{"formula": "monolayer GeS in the SnS structure", "case": "under +2% uniaxial strain along the armchair direction, zigzag lattice constant fixed, relaxed from a polar initial structure", "xc": "HSE06 on r2SCAN+rVV10 geometries", "remark": "not checked against measurements", "2D in-plane polarisation [pC/m]": 552, "cation effective charge over the full polar displacement [e]": 3.9}
{"formula": "amorphous In-Ga-Zn oxide (In:Ga:Zn = 2:1:2)", "case": "O atom (bonded to 1 In, 1 Ga and 1 Zn; 2.67 Å from the defect) at interstitial H (charge -1; as a hydroxyl; nearest metals Ga at 2.3 Å, In at 2.4 Å, In at 2.6 Å, Zn at 2.7 Å and In at 2.9 Å)", "xc": "r²SCAN", "remark": "such values missed their lab check; a learned potential made the glass; metals trap two of the electrons, and in HSE06 such forms are almost never as stable as charge +1", "¹⁷O QCC (C_Q) [MHz]": 4.70, "asymmetry parameter of the nuclear quadrupole interaction": 0.19}
{"formula": "free pair of neutral nitrogen and iodine atoms", "case": "most stable electronic state found within the spin-unrestricted approach", "xc": "scalar-relativistic LDA", "remark": "unlike r2SCAN's", "N↑ − N↓ at 0.4 Å separation": 0.00}
{"formula": "non-crystalline In–Ga–Zn oxide with [In]:[Ga]:[Zn] = 5:1:6", "case": "Zn atom (bonded to 5 O; 3.97 Å from the defect) at an O vacancy (charge 0; the missing O was bonded to 1 In and 3 Zn; nearest metals In at 1.5 Å, Zn at 1.5 Å, Zn at 2.4 Å, Zn at 2.9 Å and In at 3.5 Å)", "xc": "HSE06 on r2SCAN geometries", "remark": "such values missed their lab check; a learned potential made the glass; it may ionize in a larger cell", "⁶⁷Zn quadrupole coupling constant (C_Q) [MHz]": -28.3}